{"formula": "HfTiNi2Si2", "sg": "R3m", "xc": "TM", "m_e* [m_0]": 0.74}
{"formula": "CaSc2HfO6", "sg": "P4/mmm", "xc": "r2SCAN", "m_e* [m_0]": 0.69}